Simulation summary

Ga4As3P (space group P-43m) by DFT (LDA) -> hole mass (harmonic mean over directions) 0.106 m_e, energy of mixing from GaAs and GaP in the F-43m structure 4.877 meV/atom
CuAu-type InGaP$_{2}$, -1% equibiaxial strain in (001) by DFT (LDA) -> hole mass (harmonic mean over directions) 0.164 m_e, energy relative to the unstrained cell 1.646 meV/atom, mean in-plane stress, positive in tension -1.198 GPa